Computed values

the reaction Ir(MeCp)(cod)* + O* → Ir(cyclo[C(CH2)CHCHCHCH])(cod)* + OH* on Ir(111) precovered with 7.4 O per nm² (1.61 nm² cell, cod: 1,5-cyclooctadiene) was studied in RPBE//rev-vdW-DF2 (remark: includes a transfer of charge that depends on the cell, and is probably overstated; the barrier may be too high, as the path starts above the reactants' lowest state), where its E_act vs. separately adsorbed reactants equals 0.87 eV.

Within RPBE//rev-vdW-DF2, the reaction Rh(EtCp)(chd)* + O* → Rh(EtCp)* + cyclo[CH(O)CHCH2CH2CHCH]* on Rh(100) (chd: 1,3-cyclohexadiene) (remark: the path may rise further; only an estimate, as no saddle converged) is found to have an E_act vs. separately adsorbed reactants of 1.06 eV.

Within RPBE//rev-vdW-DF2, the reaction Ti(N(CH3)2)* + H* → Ti* + HN(CH3)2* on Si/Ti-terminated Ti5Si3(0001) (remark: the program warned about an electronic state; the saddle is only one stage's, and another may be higher; DFT didn't follow the whole path) is found to have an E_act vs. separately adsorbed reactants of 1.87 eV.

the reaction Al(CH3CH(CH2)CH3)3Cl* + Cu* → Al(CH3CH(CH2)CH3)2Cl* + Cu(CH3CH(CH2)CH3)* on Al/Cu-terminated η2-CuAl(001) (axes b < c < a) was studied in rev-vdW-DF2 (remark: this method missed its lab check; only an estimate, as no saddle converged), where its E_act vs. separately adsorbed reactants equals 0.64 eV.

Within r²SCAN+rVV10//rev-vdW-DF2, the step Si2H6* + F* → SiH3SiH2* + HF* on Mo(110) with a preadsorbed F coverage of 7.1 nm⁻² (periodic surface cell of 1.12 square nanometres) (remark: the same calculation in rev-vdW-DF2 missed its lab check on clean surfaces' barriers; the layer rearranges into a higher form than its reference, and a lower one may exist; an adsorbate has partly split; an adsorbed state may be short-lived; it may split as it lands; the barrier may be far too high, as the path may not begin at the reactant's lowest pose) is found to have an E_act vs. separately adsorbed reactants of 3.04 eV.

the reaction Ru(cymene)(chd)* + O* → Ru(cymene)* + cyclo[CH(O)CH2CH2CHCHCH]* on Ru(10-11) (chd: 1,3-cyclohexadiene, cymene: p-cymene) was studied in r²SCAN+rVV10//rev-vdW-DF2 (remark: the same calculation in rev-vdW-DF2 missed its lab check; the path may rise further; a much lower path may exist; only an estimate, as no saddle converged), where its E_act vs. separately adsorbed reactants equals 2.02 eV.

Within rev-vdW-DF2, the reaction TiCpCl3* + Si* → TiCpCl2* + SiCl* on Si-terminated C54-TiSi2(111) precovered with 8.8 Si per nm² (1.82 nm² cell) (remark: this method missed its lab check on clean surfaces' barriers; the saddle has no imaginary mode on a rigid slab; the surface itself rearranges; the search may have missed a lower arrangement of the layer) is found to have an E_act vs. separately adsorbed reactants of 1.03 eV.

Within optB88-vdW//rev-vdW-DF2, the reaction HfF* + H* → Hf* + HF* on Hf/N-terminated HfN(100) (remark: the same calculation in rev-vdW-DF2 missed its lab check; freeing the products takes more than this barrier; a lower minimum lies just before the saddle; only an estimate, as no saddle converged; a reactant or product has no intact minimum) is found to have an E_act vs. separately adsorbed reactants of 2.80 eV.